Ti(OiPr)4 adsorbed on fluorinated rutile TiO2(110), with 5.2 terminal F and 5.2 bridging F per nm², coverage 0.65 per nm², intact by r2SCAN+rVV10 (remark: partly dissociated, with a bond stretched by over 18%; the surface is metastable, as it has a lower form; at best metastable, as a reacted form is lower in r2SCAN+rVV10) → shortest Ti(adsorbate)-F(surface) bond length 2.33 Å, shortest O(adsorbate)-Ti(surface) bond length 1.97 Å, largest Ti-O bond length change, adsorbed minus free molecule 0.338 Å, largest C-O bond length change, adsorbed minus free molecule 0.068 Å, largest C-H bond length change, adsorbed minus free molecule -0.014 Å